Gd3CuO6 [P-1, No. 2] by r2SCAN+U -> elastic shear modulus 58 GPa, Young's modulus E 153 GPa
MnCo5Ga6 [Immm, No. 71] by DFT-r2SCAN -> elastic shear modulus 69 GPa, Young's modulus E 182 GPa
Ag2CdSnSeS3 [Pc, No. 7] by r2SCAN+rVV10 -> elastic shear modulus 12 GPa, Young's modulus E 35 GPa
K2PdTe2 [Immm, No. 71] by DFT-r2SCAN -> elastic shear modulus 11 GPa, Young's modulus E 28 GPa